GaAlN2 (Cm) by DFT-PBEsol => computed smallest direct gap 2.861 eV
SrZrO3 (I4/mcm), on the lattice of BaZrO3 by DFT-PBEsol => computed smallest direct gap 3.373 eV